Ag4BaCa2Sr (R-3m) by r2SCAN => E_form -0.2 eV atom⁻¹
CuSi (Pnma) by r2SCAN => E_form 0.1 eV atom⁻¹
BiPbS3Tl (P21/m) by r2SCAN+rVV10 => E_form -0.6 eV atom⁻¹
Al12Pt7Y2 (P-6) by r2SCAN => E_form -1.1 eV atom⁻¹